First-principles data

crystal & space group & functional & shear elastic modulus [GPa] & Young's modulus E [GPa] \\
\hline
IrPd2Sb2Te & No. 62 & r2SCAN & 31 & 86 \\
Li3Mg5Ti14Si2O32 & No. 1 & r2SCAN+U & 68 & 178 \\
Ti2Cu2O & No. 164 & r2SCAN & 47 & 127 \\
GdBi3O6 & No. 81 & r2SCAN & 21 & 52 \\